Simulation summary

rhombohedral sodium tin phosphide (Na4SnP2) (R-3m) | MACE-MPA-0 (machine-learned potential) | elastic constant C44 10.68 GPa | Poisson's ratio (Hill average) 0.295 | longitudinal speed of sound in a polycrystal 4.330 km/s | transverse speed of sound in a polycrystal 2.336 km/s | elastic Debye temperature 256.6 K
cubic intermetallic CrFe2Pd (Fm-3m) | PBEsol+DMFT (remark: not the ground state) | largest lasting moment of a d shell in the paramagnet 2.027 μB | largest instantaneous moment of a d shell 2.546 μB